Simulation summary

| Crystal | Symmetry | Case | experiment | Theory | Remark | Surface energy σ [J/m2] |
|---|---|---|---|---|---|---|
| TaWMo intermetallic | No. 42 | (100) facet, 4.8 Å slab | - | PET-OMat-S (machine-learned potential) | - | 3.3 |
| MnS | Fm-3m | (001) surface, 14.9 Å film | - | LDA | not the ground state | 0.7 |
| B3 titanium carbide(110) slab | - | 5.0 Å slab | TiC (Fm-3m): mean surface energy = 1.19 J/m² (polycrystal) | SevenNet-l3i5 (machine-learned potential) | - | 1.9 |
| Mg3ZnO4 | R-3m | (11-20) surface, 7.6 Å film | - | PBE | - | 1.9 |
| Pt2Bi3Sb (platinum bismuth antimonide) | No. 148 | (0001) facet, 7.9 Å slab | - | r2SCAN | - | 0.7 |
| HfMo | Cmmm | (010) surface, 14.7 Å film | - | SevenNet-l3i5 (machine-learned potential) | - | 1.1 |
| 2H-GaCuO2(10-10) slab | - | 10.5 Å slab | - | SevenNet-0 (machine-learned potential) | - | 0.6 |
| double perovskite Ba2CaMoO6(110) slab | - | 8.8 Å slab | - | PBEsol | - | 1.0 |
| PdSeS(001) slab | No. 14 | 5.6 Å slab | - | PBE | doubtful: it includes the strain energy of another functional's geometry | 0.6 |
| L12 Pt3Mn(111) slab | - | 9.1 Å slab | - | MACE-MPA-0 (machine-learned potential) | - | 1.7 |
| anti-CdI2-type tantalum hemicarbide(10-10) slab | - | 8.0 Å slab | - | PBEsol | - | 3.9 |
| RbHg2 | Imma | (100) surface, 10.6 Å film | - | PBE | doubtful: it includes the strain energy of another functional's geometry | 0.2 |
| GeSc2Se2Te2(100) slab | No. 44 | 8.4 Å slab | - | PBEsol | - | 0.3 |
| WC-type niobium nitride(11-20) slab | No. 187 | 5.9 Å slab | - | revPBE | doubtful: it includes the strain energy of another functional's geometry | 2.8 |
| ordered Al0.4Ga0.6P(100) slab | No. 119 | 3.9 Å slab | - | LDA | doubtful: it includes the strain energy of another functional's geometry | 0.8 |
| MgCdZn2S4 (magnesium cadmium zinc sulfide) | No. 156 | (11-20) facet, 9.8 Å slab | - | PBE | doubtful: it includes the strain energy of another functional's geometry | 0.4 |